Calculated properties

amorphous TiO2 with 4.1 OH per nm², reaction C4H10O3P* + H2 → BuPO3H2 + H* at a full inhibitor layer of butylphosphonic acid (bound by BuPO3H2 + OH* → PC4H10O3* + H2O; 3.4 per nm²), 1.46 nm² cell, gas at 10 Pa by transition-state theory on ωB97M-V//r2SCAN+rVV10 (remark: r2SCAN+rVV10 missed its lab check on layers' densities and losses; one patch of a glass that a learned potential made) → activation energy from the local Arrhenius slope for gaseous product desorption at 250 °C 1.34 eV, log10 of the first-order rate constant for desorption of the gaseous product in s⁻¹ at 250 °C 7.8
amorphous SiO2 with 4.1 OH/nm², reaction O-H* + CoCp(CO)2 → O-Co(CO)2* + CpH (CoCp(CO)2 = dicarbonyl(cyclopentadienyl)cobalt), in-plane cell area 1.45 nm², pressure of the gas 10 Pa by transition-state theory on ωB97M-V//r2SCAN+rVV10 (remark: not checked against measurements; one patch of a glass that a learned potential made; other bonds change too; the slab has a lower form) → activation energy from the local Arrhenius slope for gaseous product desorption at 250 °C 0.57 eV, log10 of the first-order rate constant for desorption of the gaseous product in s⁻¹ at 250 °C 10.7
a-Si3N4 surface at coverages of 4.3 nm⁻² for F and 4.3 nm⁻² for NH, reaction Ru(tmm)(CO)3 → Ru(tmm)(CO)2* + CO (Ru(tmm)(CO)3 = tricarbonyl(trimethylenemethane)ruthenium), in-plane cell area 1.16 nm², pressure of the gas 10 Pa by transition-state theory on r2SCAN+rVV10 (remark: not checked against measurements; its edge-sharing tetrahedra may be unusually reactive; one patch of a glass that a learned potential made; the slab has a lower form; with estimated vibrations) → activation energy from the local Arrhenius slope for gaseous product desorption at 250 °C 0.13 eV, lg(A/s⁻¹), desorption of the gaseous product, T = 250 °C 13.3, log10 of the first-order rate constant for desorption of the gaseous product in s⁻¹ at 250 °C 12.1
amorphous HfO2 with 6.7 OH/nm², reaction O-H* + HfI4 → O-HfI3* + HI at a full inhibitor layer of bis(dimethylamino)dimethylsilane (bound by SiMe2(NMe2)2 + H* → SiC4H12N* + C2H7N; 1.7 per nm²), in-plane cell area 1.19 nm², pressure of the gas 10 Pa by transition-state theory on r2SCAN+rVV10 (remark: not checked against measurements; includes a rearrangement of the surface; one patch of a glass that a learned potential made; other bonds change too; with estimated vibrations) → activation energy from the local Arrhenius slope for gaseous product desorption at 250 °C 0.37 eV, lg(A/s⁻¹), desorption of the gaseous product, T = 250 °C 15.5, log10 of the first-order rate constant for desorption of the gaseous product in s⁻¹ at 250 °C 11.9
model native oxide of Mo: a-MoO3, 4.1 OH nm⁻², reaction OH* + BuPO3H2 → O2P(OH)Bu* + H2O (BuPO3H2 = butylphosphonic acid), in-plane cell area 1.46 nm², pressure of the gas 10 Pa by transition-state theory on optB88-vdW//r2SCAN+rVV10 (remark: not checked against measurements; one patch of a glass that a learned potential made; the path is probably at a poor site) → activation energy from the local Arrhenius slope for gaseous product desorption at 250 °C 1.04 eV, log10 of the first-order rate constant for desorption of the gaseous product in s⁻¹ at 250 °C 7.0
amorphous Ta2O5 with 4.7 OH per nm², reaction O-H* + Ru(EtCp)2 → O-Ru(EtCp)* + EtCpH (Ru(EtCp)2 = bis(ethylcyclopentadienyl)ruthenium) at a full inhibitor layer of trimethoxy(propyl)silane (bound by Si(nPr)(OMe)3 + H* → SiC5H13O2* + CH4O; 1.6 per nm²), less one molecule per cell,, 1.27 nm² cell, gas at 10 Pa by transition-state theory on HSE06-D3(BJ)//r2SCAN+rVV10 (remark: not checked against measurements; one patch of a glass that a learned potential made; the slab has a lower form; with estimated vibrations) → activation energy from the local Arrhenius slope for gaseous product desorption at 250 °C 1.75 eV, log10 of the first-order rate constant for desorption of the gaseous product in s⁻¹ at 250 °C 2.8
TiN(111), with a full layer of O in the places of the next N, and H on one O in three, reaction OH* + aniline → NHPh* + H2O, 0.93 nm² cell, gas at 10 Pa by transition-state theory on rev-vdW-DF2//r2SCAN+rVV10 (remark: not checked against measurements) → activation energy from the local Arrhenius slope for gaseous product desorption at 250 °C 0.54 eV, log10 of the first-order rate constant for desorption of the gaseous product in s⁻¹ at 250 °C 10.6
clean Cu(111) surface, reaction [CH3S]* + Ru(tmm)(CO)3 → [CH3S]Ru(tmm)(CO)2* + CO (Ru(tmm)(CO)3 = tricarbonyl(trimethylenemethane)ruthenium) at a full inhibitor layer of methanethiol (bound by MeSH → CH3S* + ½ H2; 6.1 per nm²), less one molecule per cell,, in-plane cell area 1.48 nm², pressure of the gas 10 Pa by transition-state theory on r2SCAN+rVV10 (remark: not checked against measurements; the separated products may be too high; with estimated vibrations) → activation energy from the local Arrhenius slope for gaseous product desorption at 250 °C 0.99 eV, lg(A/s⁻¹), desorption of the gaseous product, T = 250 °C 14.0, log10 of the first-order rate constant for desorption of the gaseous product in s⁻¹ at 250 °C 4.5
amorphous Al2O3 with 7.2 OH/nm², reaction O-H* + SiMe3(OMe) → O-SiMe3* + MeOH (SiMe3(OMe) = methoxytrimethylsilane), in-plane cell area 1.11 nm², pressure of the gas 10 Pa by transition-state theory on rev-vdW-DF2//r2SCAN+rVV10 (remark: not checked against measurements; one patch of a glass that a learned potential made; the slab has a lower form) → activation energy from the local Arrhenius slope for gaseous product desorption at 250 °C 0.57 eV, log10 of the first-order rate constant for desorption of the gaseous product in s⁻¹ at 250 °C 12.5
amorphous Si2N2O with 1.7 NH2, 3.4 OH and 3.4 NH per nm², reaction N-H* + BCl3 → N-BCl2* + HCl, 1.18 nm² cell, gas at 10 Pa by transition-state theory on rev-vdW-DF2//r2SCAN+rVV10 (remark: not checked against measurements; its edge-sharing tetrahedra may be unusually reactive; one patch of a glass that a learned potential made; the adsorbed by-product has given its proton to another atom; the slab has a lower form; with estimated vibrations) → activation energy from the local Arrhenius slope for gaseous product desorption at 250 °C 0.47 eV, log10 of the first-order rate constant for desorption of the gaseous product in s⁻¹ at 250 °C 11.5
hydroxylated wurtzite ZnO(0001), with 5.6 bridging OH per nm², reaction O-H* + Hf(NMe2)4 → O-Hf(NMe2)3* + HNMe2 (Hf(NMe2)4 = tetrakis(dimethylamido)hafnium), 1.08 nm² cell, gas at 10 Pa by transition-state theory on HSE06-D3(BJ)//r2SCAN+rVV10 (remark: not checked against measurements; the polar slab has an unscreened field) → activation energy from the local Arrhenius slope for gaseous product desorption at 250 °C 0.73 eV, log10 of the first-order rate constant for desorption of the gaseous product in s⁻¹ at 250 °C 11.3
Si(100)-(2×1), with one H on each dimer atom, reaction Ru(tmm)(CO)3 → Ru(tmm)(CO)2* + CO (Ru(tmm)(CO)3 = tricarbonyl(trimethylenemethane)ruthenium), 1.18 nm² cell, gas at 10 Pa by transition-state theory on optB88-vdW//r2SCAN+rVV10 (remark: not checked against measurements; with estimated vibrations) → activation energy from the local Arrhenius slope for gaseous product desorption at 250 °C 0.17 eV, log10 of the first-order rate constant for desorption of the gaseous product in s⁻¹ at 250 °C 11.0
Cu2O(100) with 5.6 bridging OH per nm² (a model of copper's native oxide), reaction O-H* + Hf(OiPr)4 → O-Hf(OiPr)3* + iPrOH (Hf(OiPr)4 = tetraisopropoxohafnium), 1.43 nm² cell, gas at 10 Pa by transition-state theory on r2SCAN+rVV10 (remark: not checked against measurements) → activation energy from the local Arrhenius slope for gaseous product desorption at 250 °C 0.69 eV, lg(A/s⁻¹), desorption of the gaseous product, T = 250 °C 18.1, log10 of the first-order rate constant for desorption of the gaseous product in s⁻¹ at 250 °C 11.4
hydroxylated m-ZrO2(-111) with 4.5 bridging OH/nm², reaction C4H9S* + H2 → BuSH + H* at a full inhibitor layer of butanethiol (bound by BuSH + OH* → C4H9S* + H2O; 3.0 per nm²), in-plane cell area 1.33 nm², pressure of the gas 10 Pa by transition-state theory on rev-vdW-DF2//r2SCAN+rVV10 (remark: r2SCAN+rVV10 missed its lab check on layers' densities and losses; the reference surface relaxed to a lower form; the surface rearranged as it relaxed) → activation energy from the local Arrhenius slope for gaseous product desorption at 250 °C 0.98 eV, log10 of the first-order rate constant for desorption of the gaseous product in s⁻¹ at 250 °C 8.2